Within binary-encounter-Bethe (BEB) theory on Hartree-Fock orbitals with an ωB97M-V threshold, gaseous NBr2 (name: nitrogen dibromide) (remark: not checked against measurements) is found to have a total electron-impact ionization cross section at 10 eV of 0.0302 Å², a total electron-impact ionization cross section at 12 eV of 0.432 Å², a total electron-impact ionization cross section at 15 eV of 1.75 Å², a total electron-impact ionization cross section at 20 eV of 4.00 Å², a total electron-impact ionization cross section at 30 eV of 6.85 Å² and a total electron-impact ionization cross section at 50 eV of 9.01 Å². gaseous PhPO3H2 (name: phenylphosphonic acid) was studied in binary-encounter-Bethe (BEB) theory on Hartree-Fock orbitals with an ωB97M-V threshold (remark: not checked against measurements), where its total electron-impact ionization cross section at 10 eV equals 0.118 Å², its total electron-impact ionization cross section at 12 eV equals 0.754 Å², its total electron-impact ionization cross section at 15 eV equals 2.09 Å², its total electron-impact ionization cross section at 20 eV equals 5.45 Å², its total electron-impact ionization cross section at 30 eV equals 11.3 Å² and its total electron-impact ionization cross section at 50 eV equals 16.9 Å².